crystal, space group, theory, remark, "energy of mixing ΔE_mix (reference states: CsKPdCl4 and CsKPdI4, both in space group Pmmm) [meV/atom]"
CsKPdI2Cl2, P2/m, DFT-PBEsol, doubtful: the cell and its end members may not have kept one structure, 0.890